Simulation summary

## cubic VRuRhZn (F-43m)
HSE06 results
wavenumber of the lowest-lying optical phonon at the Brillouin zone centre (negative if imaginary): 199.4 1/cm

## tetragonal SrCa3S4 (P4/mmm), +1.5% uniaxial deformation along [110]
r2SCAN results
average volume per atom: 25 A^3/atom